{"compound": "scheelite SrWO4", "system": "P = 5 GPa", "method": "rev-vdW-DF2", "remark": "doubtful", "direction-averaged hole mass mh (harmonic mean) [m_e]": 2.277}
{"compound": "ordered W0.5Mo0.5O3", "space_group": "P4cc", "system": "ε_biax = -0.5% in the (100) plane", "method": "DFT-PBEsol", "strain energy per atom [meV atom⁻¹]": 0.348, "mean biaxial stress (tension positive) [GPa]": -0.857}